Simulation summary

## K2GaO2F (P-3m1)
DFT (r2SCAN) results
density ρ: 4.097 g/cm^3
average nearest-neighbor distance: 2.300 Å
a-axis length: 3.138 Å
lattice parameter c: 9.452 Å
⟨d⟩ from the Ga site to its 6 NNs: 2.073 Å

## Ti2Ir3RhSn2 (C222)
DFT (PBEsol) results
heat of formation: -0.6 eV/atom

## Ca2OPo (#129)
GAM results
volume per atom: 26 A^3/atom

## Sr2Mg2SiGe (P4mm)
PET-MAD-S 1.6 (machine-learned potential) results
C44: 35.14 GPa
isotropic Poisson ratio (VRH): 0.191
longitudinal wave velocity of the polycrystalline aggregate: 5.072 km s⁻¹
transverse sound velocity v_t of the polycrystalline aggregate: 3.134 km s⁻¹
elastic-constant Debye temperature T_D: 348.1 K

## zinc-blende cadmium oxide, external pressure of 6 GPa
hybrid DFT (HSE06) results
calculated direct gap E_g,dir: 1.008 eV
experiment: CdO (Fm-3m): smallest direct gap = 2.22 eV (polycrystal, optical, degenerate n-type, annealed at 800 C, Burstein-shifted, photocurrent spectroscopy)

## Sn4MgSe2Te3 (R3m), on the lattice of Pb4MgSe2Te3
DFT (PBEsol) results
average nearest-neighbor distance: 3.006 Å
⟨d⟩ from the Sn site to its 6 NNs: 3.137 Å

## PdO2F (#20)
DFT (r2SCAN) results
heat of formation: -0.6 eV/atom

## MoCrB2 (#38)
AM05 results
remark: doubtful: it includes the strain energy of another functional's geometry
heat of formation: -0.6 eV/atom

## germanium disulfide (#122)
DD-r²SCANH results
calculated direct gap E_g,dir: 4.317 eV

## SnGe3S2Se6 (#6)
optB88-vdW results
volume per atom: 24 A^3/atom

## BaPtZnGa2 (#119)
PET-MAD-S 1.6 (machine-learned potential) results
bulk modulus B_0: 47 GPa

## NaLi2VS2Se2 (Cmm2)
r²SCAN+D3(BJ)-ATM results
calculated band-gap energy: 1.9 eV

## Co2PdPt5 (#139), +2.4% strain along the [001] axis, no transverse cell relaxation
DFT (r2SCAN) results
average nearest-neighbor distance: 2.733 Å
minimum first-shell coordination distance d_min of Pt: 2.733 Å
longest Pt–X distance (X = first-shell neighbor): 2.767 Å

## TiZnIn2 (#123)
DFT (PBEsol) results
D(E) averaged from about 0.2 eV below to about 0.2 eV above E_F: 0.338 states/eV per atom
average band velocity magnitude at E_F: 5.825 10⁵ m/s
Hill-averaged shear modulus G_H: 56.92 GPa
Hill-averaged Young's modulus: 142.6 GPa
C11: 173.4 GPa
C12: 56.20 GPa

## BaSrAl2Ga2O8 (P-3)
PBEsol+D3 results
remark: doubtful: it includes the strain energy of another functional's geometry
ΔH_mix relative to BaSrAl4O8 (P-31m) and BaSrGa4O8 (P-31m): 1.026 meV atom⁻¹

## MgIr2Ga (#225)
DFT (PBEsol) results
volume per atom: 14 A^3/atom